First-principles data

NaScPb (Pnma, orthorhombic) by HSE06 => computed smallest direct band-gap energy E$_g$,dir 1.00 eV
LiTi$_3$O$_5$ (Cm, monoclinic) by r2SCAN => largest atom-resolved magnetic moment 0.41 Bohr magnetons, volume magnetization μ$_{0M}$ 0.00 T, unsigned degree of spin polarisation at E$_F$ 0.0 %, energy change from FM to the most stable non-FM ordering -7.1 meV per magnetic atom
Li$_2$MoO$_3$ (C2/m, monoclinic) by r2SCAN+U => ρ 4.69 g/cm3, energy relative to competing phases 19 meV atom⁻¹; vs measured: Li2MoO3 (α, cubic, Fm-3m): density = 4.89 g/cm³ (X-ray density, X-ray diffraction)
La$_2$Pt$_3$Bi (R$\bar{3}$m, rhombohedral) by PBE => ΔH$_f$ -0.82 eV atom⁻¹
Ni$_4$CrCl$_{10}$ (C2/m, monoclinic) by r2SCAN+U+rVV10 => largest atom-resolved magnetic moment 3.41 Bohr magnetons, volume magnetization μ$_{0M}$ 0.15 T, energy change from FM to the most stable non-FM ordering -19 meV per magnetic atom
NaMgSCl$_7$ (R3, rhombohedral) by diffusion Monte Carlo on cohesion (with LDA's fixed nodes) => diffusion Monte Carlo cohesive energy 2.57 eV atom⁻¹
Mg$_3$FeO$_4$ (P$\bar{1}$, triclinic) by r2SCAN+U => volume 9.6 Å³/atom
KVI3 (No. 194) by PBE => computed VBM–CBM gap 1.27 eV
InHTe (P213) by r2SCAN => total magnetic moment per atom 0.00 μ_B/atom
Nb$_5$VSn$_2$ (P$\bar{4}$m2, tetragonal), NM calculation by PBE => ΔH$_f$ -0.13 eV atom⁻¹
Sr$_2$Cu$_9$Ga$_8$ (R$\bar{3}$m, rhombohedral) by r2SCAN => volume 15.5 Å³/atom
Mn$_2$Rh$_3$Ge (P$\bar{3}$m1, trigonal) by r2SCAN => total magnetic moment per atom 1.52 μ_B/atom
AgCuBr$_2$ (P$\bar{4}$2m, tetragonal) by r2SCAN+rVV10 => ΔH$_f$ -0.32 eV atom⁻¹
CaEuOTe (P4/nmm) by r2SCAN => computed VBM–CBM gap 0.00 eV
Ba2FeSbO6 (P4/mmm) by r2SCAN => ΔH$_f$ -2.34 eV atom⁻¹
RaPtI$_6$ (C2/c, monoclinic) by r2SCAN+rVV10 => ΔH$_f$ -0.88 eV atom⁻¹